First-principles data

C4H10N2O4 (space group Pccn), +2% biaxial strain in the (010) plane, other dimensions held by HSE06+D3(BJ) => conduction-band effective mass 2.65 m0
pyrite N2Pt, ε_biax = -0.5% in the (111) plane by hybrid DFT (HSE06) => conduction-band effective mass 0.67 m0
Hf3PtS7Se (space group P3m1) by DFT-LDA (remark: doubtful: the gap is so narrow that the bands may be inverted) => conduction-band effective mass 0.47 m0
Cd2GaLiS4 (space group I-4) by hybrid DFT (HSE06) => conduction-band effective mass 0.23 m0
Ag2Cl6Pu (space group C2/m) by PBEsol+U+D4 (remark: doubtful) => conduction-band effective mass 4.50 m0
C4H10N4Te2 (space group P-1), at 4 GPa by rVV10 => conduction-band effective mass 2.12 m0
LaHfPO6 (space group P312) by SCAN => conduction-band effective mass 0.64 m0
Sc4In3N7 (space group I4/mmm), -1% biaxial strain in the (001) plane by DFT (r2SCAN) => conduction-band effective mass 0.33 m0
kesterite-type Cu2S4SnZn, at a pressure of 16 GPa by DFT (PBEsol) => conduction-band effective mass 0.11 m0
Ga2SeTe2 (space group Imm2), [100] axis strained by +2.25%, remaining dimensions unchanged by hybrid DFT (HSE06) => conduction-band effective mass 0.16 m0
Rb3SiTe3 (space group C2/m) by HLE17 => conduction-band effective mass 0.69 m0
C2N2Se3 (space group Pnma), at a pressure of 1 GPa by rVV10 => conduction-band effective mass 0.65 m0
C2H8ClN5O (space group P-1), under uniaxial strain of -4.5% in the [001] direction by HSE06+D3(BJ) (remark: doubtful) => conduction-band effective mass 4.25 m0
ZnHg2Te3 (space group Cmc21) by DFT (r2SCAN) (remark: doubtful: the gap is so narrow that the bands may be inverted) => conduction-band effective mass 0.02 m0
MgGaF5 (space group P-1) by v2-sregTM => conduction-band effective mass 0.61 m0
GeS2 (space group P4_2/nmc), at a pressure of 3 GPa by DFT (r2SCAN) => conduction-band effective mass 0.24 m0
BSiSbN4 (space group R3) by N12 => conduction-band effective mass 0.79 m0
CsH8Pd2Rb3 (space group P-4), at a pressure of 1 GPa by DFT (r2SCAN) => conduction-band effective mass 0.99 m0
KZnSbBr2Cl4 (space group C2) by DFT (PBEsol) (remark: doubtful) => conduction-band effective mass 1.05 m0
BiBrPo (space group P3m1), under uniaxial strain of +2% in the [11-20] direction by optB88-vdW => conduction-band effective mass 0.13 m0
GaInO3 (space group P6_1), under uniaxial strain of -1% in the [0001] direction by DFT (r2SCAN) => conduction-band effective mass 0.33 m0
Bi2Se6Sr3 (space group R-3m) by BEEF-vdW => conduction-band effective mass 0.27 m0
B2GeMgO6 (space group R-3), [1-100]–[0001] shear strain: +4.5% by DFT (PBEsol) => conduction-band effective mass 1.06 m0
Al3Ga5SSe7 (space group P3m1), at a pressure of 2 GPa by DFT-LDA (remark: doubtful) => conduction-band effective mass 0.20 m0